compound & space group & case & functional & result \\
\hline
Sr2PCl & R-3m, No. 166 & - & Boltzmann equation in r2SCAN+rVV10 & off-diagonal fraction κOD/κL at room temperature (BTE, r2SCAN) 2.83 %; lattice thermal conductivity anisotropy κ_max/κ_min at room temperature (dispersion-corrected r2SCAN) 2.11; κ_lat along the lowest-conductivity axis (T = 300 K, r2SCAN+rVV10) 1.57 W/(m·K); mean relative phonon linewidth at room temperature (dispersion-corrected r2SCAN) 2.4 %; average κL at room temperature (BTE, r2SCAN) 2.74 W/(m·K) \\
Zr4Zn2O (zirconium zinc oxide) & P4/mmm, No. 123 & (110) surface plane & DFT-r2SCAN & surface formation energy 1.69 J m⁻² \\
AgMgGaSe3 (silver magnesium gallium selenide) & I-42d, No. 122 & - & DD-r2SCANH with spin-orbit coupling & computed electronic band gap 2.37 eV \\
Ga4C3 (gallium carbide) & R-3m, No. 166 & - & Meep, on r2SCAN with the gap of HSE06 & WGP extinction ratio at 365 nm 8.4 dB; wire-grid polarizer transmittance at 365 nm 83 % \\